{"compound": "MgAl2As2", "space_group": "R-3m", "method": "PET-MAD-S 1.6 (machine-learned potential)", "frequency of the lowest Γ-point optical mode (negative values denote imaginary frequencies) [cm⁻¹]": 83.89}
{"compound": "WTaTe4", "system": "2D sheet", "method": "RPBE", "average DOS within approximately ±0.2 eV of the Fermi level [states/eV per atom]": 0.647}